Simulation summary

WInO4 [Cmmm, orthorhombic] by GW (G₀W₀@r2SCAN) => calculated band gap 1.62 eV
Cr2Fe3Si3O12 [Cc, monoclinic] by HSE06 hybrid DFT => calculated band gap 3.77 eV